First-principles data

Rh₄IrAl₅ in #123 | r2SCAN | intraband plasma frequency 4.34 eV | root-mean-square Fermi velocity 6.45 ×10⁵ m/s | electrical resistivity times electron MFP 20.3 ×10⁻¹⁶ Ω m² | min. plasma freq. 4.19 eV | ħω_p (max) 4.41 eV | figure of merit ρλ along the optimal transport axis 19.0 ×10⁻¹⁶ Ω m²
Mg₃NiAg₂In₃ in #189 | r2SCAN (remark: metallic, and in good metals electrons carry most of the heat) | B/G 2.40 | speed of longitudinal sound waves 4.08 km/s | shear-wave speed cs 2.11 km/s | average sound velocity 2.36 km/s | Debye temperature 264 K | lower limit of lattice thermal conductivity 0.65 W m-1 K-1